Computed values

bilayer of GaSe-type Ga2SSe (S-Ga-Ga-Se from the bottom) on H-MoTe2 midway between AbA BccB and AbA CaaC stacking, stacking notation starts at the bottom, capitals mark anions, common in-plane lattice imposed on the layers | r²SCAN+rVV10 (remark: not checked against measurements) | energy relative to AbA BccB stacking: 19.55 meV per unit cell | vertical separation between the closest atomic planes of neighboring layers: 3.513 Å | potential step (top vacuum minus bottom vacuum): 249.7 mV
hafnon (hafnium silicate), zirconium diffusing interstitially, path: the lowest for long-range travel along one line, charge +4 | HSE06 hybrid DFT (remark: a rival form or path lies close; not checked against measurements) | lowest principal value of the elastic dipole difference, saddle point minus orientation-averaged ground state (positive = expansive): -22.2 eV | intermediate principal value of the saddle-point elastic dipole tensor relative to the orientation-averaged ground state (positive = expansive): 7.3 eV | highest principal value of the activation elastic dipole tensor (saddle point minus orientation-averaged ground state, positive for expansion): 12.9 eV
amorphous Ta3N5, reaction Ta-N + HBr → Ta-Br + H-N of one molecule with one Ta-N bond, at one 2.12 Å bond picked as typical, with the attacked Ta bonded to 6 N, and the leaving N to 4 Ta at angles of 88°, 99° and 171° to the bond | transition-state theory on r²SCAN+rVV10 (remark: not checked against measurements; a learned potential made the glass; other bonds change too; may be several orders of magnitude too high; the search is unsure in glasses with a metal; leaves out any barrier to the bond's final parting; no tunnelling or back reaction) | intrinsic rate constant at 25 °C with the molecule in place at the bond (log10 of the value in s⁻¹): 9.3 | log10(r/s⁻¹) for the per-bond rate r at 25 °C and an equilibrium gas pressure of 1 bar: -66.2
rhodium (Rh) (Fm-3m, no. 225), randomly distributed Sb_Rh substitutional defects, 12.0 defects per 100 lattice sites | DFT (PBEsol) | typical nearest-neighbour Sb–Sb separation: 3.08 Å | typical d_NN(Sb→Rh): 2.62 Å | typical nearest-neighbour Rh–Rh separation: 2.64 Å
amorphous HfO2 with 6.7 F atoms/nm², N atom (bonded to N and O) of intact adsorbed N2O, θ = 0.84 nm⁻² | HSE06 ΔSCF on r²SCAN+rVV10 geometries (remark: not checked against measurements; one small patch, and a learned potential made the glass; the surface is metastable, as it has a lower form; less sure, as electrons probably drifted into a level that the hole pulls down) | core-level N 1s binding-energy shift (relative to N bonded to N and O in gaseous N2O): -0.50 eV
4H-SiC (P63mc), Ag on Si's site, 4H polytype, charge -3, on the Si site with 4 C at 1.88 to 1.89 Å, atom: Si with 4 C at 1.79 to 1.91 Å, 3.2 Å from the defect | r2SCAN meta-GGA | net Bader charge on Si in the ground state: 2.74 e | shift in the QTAIM atomic charge of Si from its value in the defect-free crystal: 0.01 e
hydroxylated α-Al2O3 (0001) facet with bridge-bonded OH at a surface concentration of 15.3/nm², O atom (in a molecule with no bond to the surface; bonded to H and O; accepting an H bond from O) of intact adsorbed H2O2, θ = 0.73 nm⁻² | HSE06 ΔSCF on r²SCAN+rVV10 geometries (remark: not checked against measurements; less sure, as electrons probably drifted into a level that the hole pulls down) | ΔE_B(O 1s) relative to gas-phase H2O2 (O bonded to H and O): -1.81 eV
reactant complex of the gas-phase protolysis Hf(N(CH3)2)4 + (CH3)2NNH2 → Hf(CH3N(CH3)NH)(N(CH3)2)3 + HN(CH3)2, spin-zero state | PBE0-D3(BJ)//ωB97X-D3(BJ) (remark: not checked against measurements) | H_rel (298 K, separated reactants as zero): -49.9 kJ/mol
sinoite (disilicon dinitride oxide), vacancy on the oxygen sublattice complexed with antisite nitrogen on the oxygen sublattice (V_O–N_O), global-minimum configuration found for each charge state | r2SCAN meta-GGA (remark: not checked against measurements) | relaxation volume in charge state 0: -5.5 Å^3
indium zinc oxide (amorphous, 1 In per 2 Zn), O atom (bonded to 1 In and 3 Zn; 3.33 Å from the defect) at an O vacancy (charge 0; the missing O was bonded to 4 Zn; nearest metals Zn at 1.4 Å, Zn at 1.6 Å, Zn at 1.7 Å, Zn at 2.3 Å and Zn at 3.1 Å) | HSE06 on r²SCAN geometries (remark: such values missed their lab check; a learned potential made the glass) | electric quadrupole coupling constant C_Q of the O-17 nucleus: -1.61 MHz
ScAl (Pm-3m), W migration by the vacancy mechanism, on Al's site, paired with a vacancy of Al | r2SCAN meta-GGA | Bader charge on W at the saddle point: -2.81 e | μ(W) at the transition state: 0.17 μB | saddle-point relaxation volume: 6.6 Å^3 | closest W-Al contact in the saddle-point configuration: 2.56 Å | closest W-Sc contact in the saddle-point configuration: 2.71 Å
V_O–2H complex near the a-SiO2/a-InGaZnO4 interface in model 2, 1.2 angstroms inside the InGaZnO4 (amorphous) from interface 1 | HISS (remark: one site in one model; the defect moves or rebonds away from this site; an unsure charge correction; a lower structure may be missing; the passivant doesn't stay bonded at the defect; includes a wider rearrangement of the stack; not checked against measurements) | E_bind(2 H) referenced to free atoms, positive for binding, q = +2 for both initial and final states: 1.82 eV
second intermediate along the pathway by which H3PO4 breaks the Zr–O bond of ZrF3-OZr(OH)3 (a cluster representing ZrO2) in water, 3 further explicit waters, etchant at 1 mol/L, a path on which the metal first binds the new group; at this point: with the bond whole and a new group other than water on the metal | ωB97M-V/SMD//B3LYP-D4 | Wiberg index of the scissile Zr–O bond to the leaving group: 0.44
reaction HfCp(NH)* → Hf(NH)* + (Cp)* on Hf/N-terminated HfN(100) | harmonic transition-state theory on rev-vdW-DF2 (remark: this method missed its lab check on barriers) | log10 of the forward rate constant in s⁻¹ at 200 °C: -3.5 | log10 of the forward rate constant in s⁻¹ at 300 °C: -0.6 | log10 of the forward rate constant in s⁻¹ at 400 °C: 1.4 | log₁₀(k_−1/s⁻¹), reverse step, per site with θ = 1 for each reacting adsorbate, T = 300 °C: 7.0
amorphous multicomponent oxide with In, Ga and Zn cations in a mole ratio of 1:2:1, In atom (bonded to 6 O at 2.16 to 2.50 Å), melt-quench model no. 7, without defects | HSE06 on r²SCAN geometries (remark: such values missed their lab check, which had only other elements; a learned potential made the glass) | C_Q(¹¹⁵In): 130 MHz
Si vacancy with added 4 H near the interface of pseudomorphic Si0.5Ge0.5 on Si(001), 3.4 Å from interface 1 on the Si side | HISS (remark: one site in one model; not checked against measurements) | E_bind(4 H) referenced to free atoms, positive for binding, q = 0 for both initial and final states: 12.90 eV | energy to remove 4 H atoms to the free-atom limit, Fermi level at the top of the Si0.5Ge0.5 valence band: 12.90 eV | binding energy vs. 4 free H atoms (bound if > 0), Fermi energy at the conduction-band minimum of Si0.5Ge0.5: 11.94 eV